DFT results

Compound & Symmetry & Functional & Result \\
\hline
MnBiSbO6 & P-31c, no. 163 & r²SCAN+U & EFG Vzz (Bi) -11.4 ×10²¹ V/m²; EFG asymmetry parameter η at the Bi site 0.00; modulus of the bismuth nuclear quadrupole coupling e²Qq/h 117 MHz; highest Bi NQR frequency 19.5 MHz; EFG Vzz (Mn) 0.35 ×10²¹ V/m²; EFG asymmetry parameter η at the Mn site 0.09 \\
HfCsCl14 & P1, no. 1 & r²SCAN+rVV10 & EFG Vzz (Cs) -4.17 ×10²¹ V/m²; EFG asymmetry parameter η at the Cs site 0.48; modulus of the cesium nuclear quadrupole coupling e²Qq/h 0.346 MHz; highest Cs NQR frequency 0.072 MHz; EFG Vzz (Hf) 4.59 ×10²¹ V/m²; EFG asymmetry parameter η at the Hf site 0.88 \\
C10H18CaCl2N2O4 & P21/c, no. 14 & r²SCAN+rVV10 & EFG Vzz (Ca) 1.96 ×10²¹ V/m²; EFG asymmetry parameter η at the Ca site 0.14; modulus of the calcium nuclear quadrupole coupling e²Qq/h 1.93 MHz; highest Ca NQR frequency 0.414 MHz; EFG Vzz (N) 2.15 ×10²¹ V/m²; EFG asymmetry parameter η at the N site 0.90 \\
Ca5In2 & R-3m & r²SCAN & EFG Vzz (In) 0.27 ×10²¹ V/m²; EFG asymmetry parameter η at the In site 0.00; modulus of the indium nuclear quadrupole coupling e²Qq/h 5.11 MHz; highest In NQR frequency 0.852 MHz \\
Zn2Cu3Sr & Cmcm, no. 63 & r²SCAN & EFG Vzz (Sr) 4.11 ×10²¹ V/m²; EFG asymmetry parameter η at the Sr site 0.77; modulus of the strontium nuclear quadrupole coupling e²Qq/h 30.3 MHz; highest Sr NQR frequency 4.80 MHz; EFG Vzz (Zn) 2.56 ×10²¹ V/m²; EFG asymmetry parameter η at the Zn site 0.44 \\
GeSi2As4 & I-42m, no. 121 & r²SCAN & EFG Vzz (As) -12.8 ×10²¹ V/m²; EFG asymmetry parameter η at the As site 0.28; modulus of the arsenic nuclear quadrupole coupling e²Qq/h 96.0 MHz; highest As NQR frequency 48.7 MHz \\
CuRhLa & P-6m2, no. 187 & r²SCAN & EFG Vzz (Cu) 5.77 ×10²¹ V/m²; EFG asymmetry parameter η at the Cu site 0.00; modulus of the copper nuclear quadrupole coupling e²Qq/h 30.7 MHz; highest Cu NQR frequency 15.4 MHz \\
RbSbB2O6 & Cc, no. 9 & r²SCAN & EFG Vzz (Rb) -4.60 ×10²¹ V/m²; EFG asymmetry parameter η at the Rb site 0.21; modulus of the rubidium nuclear quadrupole coupling e²Qq/h 14.9 MHz; highest Rb NQR frequency 7.49 MHz; EFG Vzz (Sb) -6.92 ×10²¹ V/m²; EFG asymmetry parameter η at the Sb site 0.85 \\
Fe2YSiP & I4mm, no. 107 & r²SCAN & EFG Vzz (P) 3.93 ×10²¹ V/m²; EFG asymmetry parameter η at the P site 0.28 \\
AlB12C2 & Cm, no. 8 & r²SCAN & EFG Vzz (Al) 4.81 ×10²¹ V/m²; EFG asymmetry parameter η at the Al site 0.34; modulus of the aluminum nuclear quadrupole coupling e²Qq/h 17.1 MHz; highest Al NQR frequency 5.00 MHz \\
AlGa3Cu4Se8 & P1, no. 1 & r²SCAN & EFG Vzz (Al) -0.105 ×10²¹ V/m²; EFG asymmetry parameter η at the Al site 0.20; modulus of the aluminum nuclear quadrupole coupling e²Qq/h 0.371 MHz; highest Al NQR frequency 0.111 MHz \\
IrSbXeF12 & Cc & r²SCAN+rVV10 & EFG Vzz (Sb) 15.2 ×10²¹ V/m²; EFG asymmetry parameter η at the Sb site 0.08; modulus of the antimony nuclear quadrupole coupling e²Qq/h 200 MHz; highest Sb NQR frequency 60.0 MHz; EFG Vzz (Xe) 253 ×10²¹ V/m²; EFG asymmetry parameter η at the Xe site 0.01 \\
Ga2InNaBr8 & P-3, no. 147 & r²SCAN+rVV10 & EFG Vzz (Na) -0.20 ×10²¹ V/m²; EFG asymmetry parameter η at the Na site 0.00; modulus of the sodium nuclear quadrupole coupling e²Qq/h 0.513 MHz; highest Na NQR frequency 0.257 MHz; EFG Vzz (In) -0.06 ×10²¹ V/m²; EFG asymmetry parameter η at the In site 0.00 \\
TaRhO4 & I41md, no. 109 & r²SCAN & EFG Vzz (Rh) 6.97 ×10²¹ V/m²; EFG asymmetry parameter η at the Rh site 0.90; EFG Vzz (Ta) 9.55 ×10²¹ V/m²; EFG asymmetry parameter η at the Ta site 0.60; modulus of the tantalum nuclear quadrupole coupling e²Qq/h 732 MHz; highest Ta NQR frequency 151 MHz \\
AgCuPd3 & P-1, no. 2 & r²SCAN & EFG Vzz (Cu) 1.02 ×10²¹ V/m²; EFG asymmetry parameter η at the Cu site 0.15; modulus of the copper nuclear quadrupole coupling e²Qq/h 5.44 MHz; highest Cu NQR frequency 2.73 MHz; EFG Vzz (Ag) 1.09 ×10²¹ V/m²; EFG asymmetry parameter η at the Ag site 0.63 \\
Au3La3Si2 & Cmcm, no. 63 & r²SCAN & EFG Vzz (Si) 2.32 ×10²¹ V/m²; EFG asymmetry parameter η at the Si site 0.93 \\
RhNbP & P-62m, no. 189 & r²SCAN & EFG Vzz (Nb) -8.33 ×10²¹ V/m²; EFG asymmetry parameter η at the Nb site 0.09; modulus of the niobium nuclear quadrupole coupling e²Qq/h 64.5 MHz; highest Nb NQR frequency 10.7 MHz; EFG Vzz (Rh) -4.73 ×10²¹ V/m²; EFG asymmetry parameter η at the Rh site 0.48 \\
C15H8Co2MoO8 & P-1, no. 2 & r²SCAN+rVV10 & EFG Vzz (Mo) 4.25 ×10²¹ V/m²; EFG asymmetry parameter η at the Mo site 0.92; modulus of the molybdenum nuclear quadrupole coupling e²Qq/h 2.26 MHz; highest Mo NQR frequency 0.606 MHz \\
Fr2HCl & R-3m, no. 166 & r²SCAN+rVV10 & EFG Vzz (Cl) 0.34 ×10²¹ V/m²; EFG asymmetry parameter η at the Cl site 0.00; modulus of the chlorine nuclear quadrupole coupling e²Qq/h 0.678 MHz; highest Cl NQR frequency 0.339 MHz \\
C18H14BrNO & P21 & r²SCAN+rVV10 & EFG Vzz (O) 12.6 ×10²¹ V/m²; EFG asymmetry parameter η at the O site 0.21; modulus of the oxygen nuclear quadrupole coupling e²Qq/h 7.83 MHz; highest O NQR frequency 2.33 MHz; EFG Vzz (N) -7.69 ×10²¹ V/m²; EFG asymmetry parameter η at the N site 0.14 \\
Bi3In4 & R-3, no. 148 & r²SCAN+rVV10 & EFG Vzz (Bi) -16.4 ×10²¹ V/m²; EFG asymmetry parameter η at the Bi site 0.24; modulus of the bismuth nuclear quadrupole coupling e²Qq/h 167 MHz; highest Bi NQR frequency 27.8 MHz \\
CoNiGeO4 & P4122, no. 91 & r²SCAN+U & EFG Vzz (Ni) -0.44 ×10²¹ V/m²; EFG asymmetry parameter η at the Ni site 0.29; modulus of the nickel nuclear quadrupole coupling e²Qq/h 1.73 MHz; highest Ni NQR frequency 0.876 MHz; EFG Vzz (Co) -2.13 ×10²¹ V/m²; EFG asymmetry parameter η at the Co site 0.58 \\
NbTaSn2S4 & P-6m2, no. 187 & r²SCAN & EFG Vzz (Sn) 15.0 ×10²¹ V/m²; EFG asymmetry parameter η at the Sn site 0.00; EFG Vzz (Ta) -9.80 ×10²¹ V/m²; EFG asymmetry parameter η at the Ta site 0.00; modulus of the tantalum nuclear quadrupole coupling e²Qq/h 751 MHz; highest Ta NQR frequency 161 MHz \\
HgGdCsS3 & Cmcm, no. 63 & r²SCAN+rVV10 & EFG Vzz (Cs) 6.73 ×10²¹ V/m²; EFG asymmetry parameter η at the Cs site 0.00; modulus of the cesium nuclear quadrupole coupling e²Qq/h 0.558 MHz; highest Cs NQR frequency 0.120 MHz; EFG Vzz (Gd) 6.92 ×10²¹ V/m²; EFG asymmetry parameter η at the Gd site 0.49 \\
Ga4Zn3Ba & P4/mmm, no. 123 & r²SCAN & EFG Vzz (Ba) 3.88 ×10²¹ V/m²; EFG asymmetry parameter η at the Ba site 0.00; modulus of the barium nuclear quadrupole coupling e²Qq/h 22.2 MHz; highest Ba NQR frequency 11.1 MHz; EFG Vzz (Ga) -4.51 ×10²¹ V/m²; EFG asymmetry parameter η at the Ga site 0.01 \\
Al2Ba2CsF11 & I4/mmm, no. 139 & r²SCAN & EFG Vzz (Cs) -2.88 ×10²¹ V/m²; EFG asymmetry parameter η at the Cs site 0.00; modulus of the cesium nuclear quadrupole coupling e²Qq/h 0.239 MHz; highest Cs NQR frequency 0.051 MHz; EFG Vzz (Ba) -0.81 ×10²¹ V/m²; EFG asymmetry parameter η at the Ba site 0.00 \\
Hg3S2I2 & Imma, no. 74 & r²SCAN+rVV10 & EFG Vzz (S) -7.20 ×10²¹ V/m²; EFG asymmetry parameter η at the S site 0.14; modulus of the sulfur nuclear quadrupole coupling e²Qq/h 12.1 MHz; highest S NQR frequency 6.06 MHz \\
In2RhMg5 & I4/mmm, no. 139 & r²SCAN & EFG Vzz (In) -1.05 ×10²¹ V/m²; EFG asymmetry parameter η at the In site 0.00; modulus of the indium nuclear quadrupole coupling e²Qq/h 19.6 MHz; highest In NQR frequency 3.26 MHz \\
Bi2PdO4 & I4cm & r²SCAN & EFG Vzz (Bi) -40.9 ×10²¹ V/m²; EFG asymmetry parameter η at the Bi site 0.54; modulus of the bismuth nuclear quadrupole coupling e²Qq/h 417 MHz; highest Bi NQR frequency 67.9 MHz; EFG Vzz (O) -7.16 ×10²¹ V/m²; EFG asymmetry parameter η at the O site 0.26 \\
In3Sc5La & P-62m, no. 189 & r²SCAN & EFG Vzz (La) 13.5 ×10²¹ V/m²; EFG asymmetry parameter η at the La site 0.00; modulus of the lanthanum nuclear quadrupole coupling e²Qq/h 67.2 MHz; highest La NQR frequency 14.4 MHz \\
Mg3Cu2Ga4 & C2/m & r²SCAN & EFG Vzz (Cu) 3.75 ×10²¹ V/m²; EFG asymmetry parameter η at the Cu site 0.14; modulus of the copper nuclear quadrupole coupling e²Qq/h 20.0 MHz; highest Cu NQR frequency 10.0 MHz \\
MnNa2I2Cl2 & C2/m, no. 12 & r²SCAN+U+rVV10 & EFG Vzz (Cl) 6.90 ×10²¹ V/m²; EFG asymmetry parameter η at the Cl site 0.07; modulus of the chlorine nuclear quadrupole coupling e²Qq/h 13.6 MHz; highest Cl NQR frequency 6.82 MHz \\